Simulation summary

Task: estimate the LAK on r²SCAN geometries result for an O atom (bonded to 1 In, 1 Ga and 1 Zn; 3.95 Å from the defect) at interstitial H (charge -1; as H on metal; nearest metals Ga at 1.8 Å, In at 1.9 Å, Ga at 2.8 Å, In at 3.1 Å and In at 3.3 Å) in amorphous In-Ga-Zn oxide (In:Ga:Zn = 2:2:1) (remark: such values missed their lab check; a learned potential made the glass; usually not the lowest form at this charge).
Answer: ¹⁷O NMR quadrupolar coupling parameter C_Q 3.85 MHz

Task: estimate the DFT-r2SCAN result for an O atom (bonded to 2 In and 2 Zn; 3.34 Å from the defect) at an O vacancy holding two H (charge 0; as two H on metals; the missing O was bonded to 2 Ga and 1 Zn; nearest metals Zn at 1.8 Å, Ga at 2.0 Å, Ga at 2.2 Å, In at 3.6 Å and Zn at 3.7 Å) in amorphous InGaZnO4 (cooled at 270 K/ps) (remark: such values missed their lab check; a learned potential made the glass; includes a lasting rearrangement of the glass).
Answer: ¹⁷O NMR quadrupolar coupling parameter C_Q -3.21 MHz and EFG asymmetry parameter η 0.21